Computed values

RPBE + harmonic transition-state theory on rescaled rev-vdW-DF2 geometries and vibrations run on inward diffusion of N at the Al/Ni-terminated NiAl(110) surface, the most weakly bound atom of an adsorbed layer of 5.7 N atoms/nm² (4 per cell), with the others left on the surface, from its most stable site up to 2.15 Å deep to that 2.15 to 4.3 Å deep (remark: not checked against measurements) finished: rate constant at 200 °C expressed as log₁₀(k/s⁻¹) = 12.1, rate constant at 300 °C expressed as log₁₀(k/s⁻¹) = 12.3, rate constant at 400 °C expressed as log₁₀(k/s⁻¹) = 12.4
BEEF-vdW + harmonic transition-state theory on rescaled rev-vdW-DF2 geometries and vibrations run on B diffusion toward the bulk at the Ru(10-11) surface, 1.5 B nm⁻², initial state: lowest-energy site ≤ 2.15 Å deep, final state: lowest-energy site 2.15–4.3 Å deep (remark: not checked against measurements; a host atom moved far off its site) finished: rate constant at 200 °C expressed as log₁₀(k/s⁻¹) = -10.0, rate constant at 300 °C expressed as log₁₀(k/s⁻¹) = -6.1, rate constant at 400 °C expressed as log₁₀(k/s⁻¹) = -3.3
transition-state theory on r²SCAN+rVV10 run on amorphous phase of ZnSnO3, reaction Sn-O + H2 → Sn-H + H-O of one molecule with one Sn-O bond, for cleavage of one 1.96 Å bond chosen for its low final-state energy, with attack on Sn bound to 5 O and the leaving O bridging 1 Sn and 2 Zn at 110° and 112° to the cleaved bond (remark: not checked against measurements; a learned potential made the glass; other bonds change too; may be several orders of magnitude too high; the search is unsure in glasses with a metal; reducing the cations instead may be far more favourable; the attacked bond doesn't fully break; no tunnelling or back reaction) finished: log10 of the first-order rate constant in s⁻¹ at 25 °C for a molecule adjacent to the bond = -2.8, log₁₀ k_eff (effective rate per bond in s⁻¹, equilibrium with 1 bar gas, 25 °C) = -21.0
rev-vdW-DF2 + harmonic transition-state theory run on outward hopping of O atoms at the IrAl(110) surface with Al/Ir termination, 5.9 at./nm² of adsorbed O (3 per simulation cell), weakest-bound atom migrating from the deeper (2.15–4.3 Å) to the shallower (≤ 2.15 Å) subsurface region, most stable site in each, others as surface spectators (remark: not checked against measurements; a whole plane shifted sideways, so it may depend on the slab's size; the saddle leads to a state with another adatom moved) finished: rate constant at 200 °C expressed as log₁₀(k/s⁻¹) = 6.1, rate constant at 300 °C expressed as log₁₀(k/s⁻¹) = 7.3, rate constant at 400 °C expressed as log₁₀(k/s⁻¹) = 8.1
rev-vdW-DF2 + harmonic transition-state theory run on inward diffusion of N at the Al/Ru-terminated RuAl(110) surface, the most weakly bound atom of an adsorbed layer of 5.3 N atoms/nm² (4 per cell), with the others left on the surface, from its most stable site on the surface to that up to 2.15 Å deep (remark: not checked against measurements) finished: rate constant at 200 °C expressed as log₁₀(k/s⁻¹) = -0.7, rate constant at 300 °C expressed as log₁₀(k/s⁻¹) = 1.7, rate constant at 400 °C expressed as log₁₀(k/s⁻¹) = 3.4
r²SCAN+rVV10 + harmonic transition-state theory on rescaled rev-vdW-DF2 geometries and vibrations run on inward diffusion of Cl at the Mo(111) surface, 1.9 Cl atoms/nm², from its most stable site on the surface to that 2.15 to 4.3 Å deep (remark: not checked against measurements; the saddle leads to a state with a displaced host atom) finished: rate constant at 200 °C expressed as log₁₀(k/s⁻¹) = -85.0, rate constant at 300 °C expressed as log₁₀(k/s⁻¹) = -68.2, rate constant at 400 °C expressed as log₁₀(k/s⁻¹) = -56.4
r²SCAN+rVV10 + harmonic transition-state theory on rescaled rev-vdW-DF2 geometries and vibrations run on inward migration of boron at the Al/Co-terminated (110) surface of CoAl, 1.5 boron atoms nm⁻², surface to subsurface (depth ≤ 2.15 Å), most stable site in each region (remark: not checked against measurements; the slab may have a lower magnetic state) finished: rate constant at 200 °C expressed as log₁₀(k/s⁻¹) = -7.4, rate constant at 300 °C expressed as log₁₀(k/s⁻¹) = -3.9, rate constant at 400 °C expressed as log₁₀(k/s⁻¹) = -1.4
r²SCAN+rVV10 + harmonic transition-state theory on rescaled rev-vdW-DF2 geometries and vibrations run on bulkward diffusion of H at C54-phase TiSi2(131) (Si/Ti termination), axes a < b < c, 1.4 H atoms/nm², from its most stable site on the surface to that up to 2.15 Å deep, no tunneling (remark: not checked against measurements) finished: rate constant at 200 °C expressed as log₁₀(k/s⁻¹) = 3.7, rate constant at 300 °C expressed as log₁₀(k/s⁻¹) = 5.3, rate constant at 400 °C expressed as log₁₀(k/s⁻¹) = 6.5
transition-state theory on r²SCAN+rVV10 run on amorphous WO3, reaction W-O + NH3 → W-NH2 + H-O of one molecule with one W-O bond, at one 1.83 Å bond picked for a low product, with the attacked W bonded to 6 O, and the leaving O to 2 W at an angle of 112° to the bond (remark: not checked against measurements; a learned potential made the glass; other bonds change too; its cells are open ones, with large voids; may be several orders of magnitude too high; the search is unsure in glasses with a metal; the attacked bond doesn't fully break; no tunnelling or back reaction) finished: log10 of the first-order rate constant in s⁻¹ at 25 °C for a molecule adjacent to the bond = -9.4, log₁₀ k_eff (effective rate per bond in s⁻¹, equilibrium with 1 bar gas, 25 °C) = -9.4
BEEF-vdW + harmonic transition-state theory on rescaled rev-vdW-DF2 geometries and vibrations run on inward diffusion of S at the Si/Ti-terminated Ti5Si3(0001) surface, 2.1 S atoms/nm², from its most stable site on the surface to that up to 2.15 Å deep (remark: not checked against measurements) finished: rate constant at 200 °C expressed as log₁₀(k/s⁻¹) = -20.4, rate constant at 300 °C expressed as log₁₀(k/s⁻¹) = -14.7, rate constant at 400 °C expressed as log₁₀(k/s⁻¹) = -10.6
r²SCAN+rVV10 + harmonic transition-state theory on rescaled rev-vdW-DF2 geometries and vibrations run on O out-diffusion at the Pd(111) surface, O coverage 10.1 atoms/nm² (6 per cell), most weakly bound atom moving from its most stable subsurface site (depth ≤ 2.15 Å) to its most stable surface site, the rest staying adsorbed (remark: not checked against measurements; a host atom moved far off its site; metastable, as a structure with a displaced host atom lies lower; the highest saddle may be that of a move along the surface; rough, as the saddle is mainly a motion of other atoms; the saddle leads to a state with another adatom moved) finished: rate constant at 200 °C expressed as log₁₀(k/s⁻¹) = 3.5, rate constant at 300 °C expressed as log₁₀(k/s⁻¹) = 5.3, rate constant at 400 °C expressed as log₁₀(k/s⁻¹) = 6.5
rev-vdW-DF2 + harmonic transition-state theory run on P out-diffusion at the Cu(100) surface, phosphorus at 1.7 atoms/nm², subsurface-to-surface, from the lowest-energy site 2.15–4.3 Å deep to the lowest-energy surface site (remark: not checked against measurements; the saddle leads to a state with a displaced host atom) finished: rate constant at 200 °C expressed as log₁₀(k/s⁻¹) = 10.7, rate constant at 300 °C expressed as log₁₀(k/s⁻¹) = 11.1, rate constant at 400 °C expressed as log₁₀(k/s⁻¹) = 11.3
transition-state theory on r²SCAN+rVV10 run on amorphous phase of Hf2Si2O5N2, reaction Si-N + H2 → Si-H + H-N of one molecule with one Si-N bond, at one 1.74 Å bond picked as typical, with the attacked Si bonded to 1 O and 3 N, and the leaving N to 2 Si and 1 Hf at angles of 91° and 138° to the bond (remark: not checked against measurements; a learned potential made the glass; other bonds change too; may be several orders of magnitude too high; the search is unsure in glasses with a metal; the attacked bond doesn't fully break; no tunnelling or back reaction) finished: log10 of the first-order rate constant in s⁻¹ at 25 °C for a molecule adjacent to the bond = -35.8, log₁₀ k_eff (effective rate per bond in s⁻¹, equilibrium with 1 bar gas, 25 °C) = -38.7
BEEF-vdW + harmonic transition-state theory on rescaled rev-vdW-DF2 geometries and vibrations run on S diffusion toward the bulk at the Nb(110) surface, 1.6 S nm⁻², initial state: lowest-energy site ≤ 2.15 Å deep, final state: lowest-energy site 2.15–4.3 Å deep (remark: not checked against measurements; a host atom moved far off its site) finished: rate constant at 200 °C expressed as log₁₀(k/s⁻¹) = -6.9, rate constant at 300 °C expressed as log₁₀(k/s⁻¹) = -3.5, rate constant at 400 °C expressed as log₁₀(k/s⁻¹) = -1.1
BEEF-vdW + harmonic transition-state theory on rescaled rev-vdW-DF2 geometries and vibrations run on inward migration of nitrogen at the Co/Si-terminated (100) surface of CoSi, 5.1 nitrogen adatoms per square nanometer (4 per cell), all left on the surface but the most weakly bound, which moves from its best surface site to its best buried site no deeper than 2.15 Å (remark: not checked against measurements; metastable, as a structure with two adatoms bonded lies lower; the saddle leads to a state with a displaced host atom) finished: rate constant at 200 °C expressed as log₁₀(k/s⁻¹) = 4.2, rate constant at 300 °C expressed as log₁₀(k/s⁻¹) = 5.8, rate constant at 400 °C expressed as log₁₀(k/s⁻¹) = 6.9